First-principles data

Q: What does DFT-r2SCAN give for HfIr5Al4 in P4/mmm, No. 123 (uniaxially strained by +0.75% along [001])?
A: The average strain perpendicular to the loading direction is -0.226 %.

Q: What does PET-OMat-S (machine-learned potential) give for AuCuBrI in P3m1?
A: The atomic volume is 28.9 Å³/atom.

Task: estimate the DFT-r2SCAN result for LiYbAg2Sb2 in P-3m1 (-1.5% biaxial strain in the (0001) plane).
Answer: relative change in the (0001) interplanar spacing 1.450 %

Task: estimate the DFT-PBEsol result for Nb2Mo2CN3 in P3m1, No. 156 (uniaxially strained by -2.4% along [0001]).
Answer: DOS within ~0.2 eV of EF 0.442 states/eV per atom, strain energy 11.92 meV per atom and tension-positive uniaxial stress -15.08 GPa

Q: What does HLE17 give for Sn3SiS4Se4 in P2/m (-0.75% biaxial strain in the (100) plane)?
A: The computed band gap Eg is 1.03 eV.

Q: What does DFT (LDA) give for LaFCl2 in P63/mmc (-1.6% biaxial strain in the (0001) plane)?
A: The computed direct gap Eg,dir is 4.329 eV.

Task: estimate the DFT-PBEsol result for ordered Mg0.6Zn0.4Se0.4Te0.6 in Imm2, No. 44.
Answer: B0 46 GPa

Task: estimate the PET-MAD-S 1.6+D3(BJ) (machine-learned potential) result for Fr3HBr2 in P-3m1, No. 164.
Answer: modulus of rigidity (Hill average) 5.41 GPa, isotropic Young's modulus in the Voigt–Reuss–Hill (VRH) scheme 14.05 GPa, elastic modulus C11 17.10 GPa, elastic modulus C12 8.06 GPa, elastic modulus C13 8.24 GPa and elastic modulus C33 22.39 GPa

Q: What does MS1 give for MnFe2In3 in P4/mmm (remark: not the ground state)?
A: The DOS within ~0.2 eV of EF is 0.438 states/eV per atom, the spin polarization P close to the Fermi level is -36.68 % and the maximum site-projected spin moment is 3.445 μ_B.

Task: estimate the DFT-PBEsol result for MgSiCo2 in Fm-3m, No. 225.
Answer: formation energy from the elements -0.36 eV/atom

Q: What does rev-vdW-DF2 give for Zr2SnSe6 in P-31m, No. 162?
A: The formation energy from the elements is -0.97 eV/atom.

Q: What does DFT (LDA) give for Mg2PbZnTe4 in Cm, No. 8 (remark: doubtful: it includes the strain energy of another functional's geometry)?
A: The formation energy from the elements is -0.51 eV/atom.